Calculated properties

V$_{7}$Ir (I4/mmm, tetragonal) by DFT (r2SCAN) → G 71 GPa, Young's modulus 193 GPa
Co$_{4}$NbTe$_{4}$ (I4/m, tetragonal) by DFT (r2SCAN) → surface energy weighted by Wulff facet area fractions 0.25 J m-2, fraction of the Wulff shape covered by the predominant {hkl} family 87 %, flatness of the equilibrium crystal shape 1, elongation of the Wulff shape 3.98, sphericity (Wulff construction) 0.70, 5 nm particle formation energy -0.100 eV atom⁻¹
LuCuO$_{3}$ (Pnma, orthorhombic) by r2SCAN+U+rVV10 → mean atomic volume 10.7 A^3/atom
Ta$_{3}$V$_{2}$BeSi$_{3}$ (Pnma, orthorhombic) by DFT (r2SCAN) → mean atomic volume 14.1 A^3/atom